Compound, Case, Method, Remark, Result
"InGaZnO4 (amorphous, quench rate = 270 K/ps)", "O atom (bonded to 2 In and 1 Zn; 3.50 Å from the defect) at an O vacancy (charge +2; the missing O was bonded to 1 In, 2 Ga and 1 Zn; nearest metals Ga at 2.1 Å, In at 2.2 Å, Ga at 2.3 Å, Zn at 2.4 Å and Ga at 3.6 Å)", LAK on r²SCAN geometries, such values missed their lab check; a learned potential made the glass, ¹⁷O quadrupole coupling C_Q (eQV_zz/h) 5.07 MHz
a-In–Ga–Zn–O with cation ratio In:Ga:Zn = 1:3:6, "O atom (bonded to 1 Ga and 2 Zn; 3.23 Å from the defect) at an O vacancy holding one H (charge +1; as H on metal; the missing O was bonded to 2 Ga and 2 Zn; nearest metals Ga at 1.9 Å, Zn at 2.1 Å, Zn at 2.5 Å, Ga at 3.0 Å and Zn at 3.1 Å)", r²SCAN, such values missed their lab check; a learned potential made the glass, ¹⁷O quadrupole coupling C_Q (eQV_zz/h) 4.95 MHz; electric field gradient asymmetry parameter 0.59